Calculated properties

| formula | space group | system | theory | remark | result |
|---|---|---|---|---|---|
| rhombohedral IGZO (InGaZnO4) | R3m, no. 160 | +0.5% biaxial strain in the (10-10) plane | DFT (PBEsol) | - | energy relative to the unstrained cell 0.268 meV/atom; mean in-plane stress, positive in tension 1.182 GPa |
| orthorhombic WRh2 | Immm, no. 71 | - | hybrid DFT (HSE06) | - | lowest optical phonon at the zone centre (negative if imaginary) 117.4 cm⁻¹ |
| NiAs-type TiSe | P63/mmc | +2% biaxial strain in the (11-20) plane, other dimensions held | DFT (r2SCAN) | - | mean distance to the nearest neighbour 2.633 Å; shortest distance from Ti to its first shell of neighbours 2.633 Å; longest distance from Ti to its first shell of neighbours 2.644 Å |
| triclinic SrAg2SiSSe3 | P1, no. 1 | - | MACE-MPA-0 (machine-learned potential) | without LO-TO splitting | top optical phonon 445 cm⁻¹ |